First-principles data

Crystal  Space group  System  Functional  Remark  Result
Sc4Pd5Ag  P4/mmm  (110) surface, 4.7 Å film  HSE06  -  theoretical bandgap energy 0.00 eV
Mo3CoNi2Si3  Imm2  (010) surface, 8.1 Å film  LDA  -  work function 4.97 eV
Cd3HgS3Se  Cm  -  HSE06  -  a-axis length 15.56 angstrom; b-axis length 4.220 angstrom; length of lattice vector c 7.299 angstrom; crystallographic density Dx 5.593 g/cm3; average distance from each atom to its closest neighbor 2.564 angstrom; lattice angle β of the conventional cell 117.9 °
Zn2SeTe  I-42d  -  r2SCAN  -  enthalpy of formation -0.69 eV atom⁻¹
LiHg2AlSe4  I-4  Hg(Li)[0], supercell size: 40 atoms, reference: pure elements  optB88-vdW  doubtful: it includes the strain energy of another functional's geometry  formation energy E_f 3.03 eV
Cu2In3  P-3m1  -  HSE06  -  density of states within about 0.4 eV of the Fermi energy 0.294 states/eV per atom
HgNO3I  Pnma  sheet, 1 layer  LDA  -  directionally averaged hole effective mass (harmonic mean) 2.869 m₀
HfZrCS  R3m  neutral S vacancy, 28-atom cell, from the pure elements  PET-MAD-S 1.6 (machine-learned potential)  -  formation energy E_f 4.54 eV
W3S2Te2Se2  Imm2  -  PBEsol  doubtful: it includes the strain energy of another functional's geometry  enthalpy of formation -0.47 eV atom⁻¹
La4Fe4Si3Ge5  Cm  -  BEEF-vdW  -  density of states within about 0.4 eV of the Fermi energy 0.606 states/eV per atom
TiPd2Au4  C2/m  W(Ti), 1-in-4 replacement  optB88-vdW  doubtful: it includes the strain energy of another functional's geometry  substitutional energy 2.71 eV
LiTiFePt  F-43m  (110) slab, 8.3 Å thick  PBEsol  -  surface energy 1.77 J m-2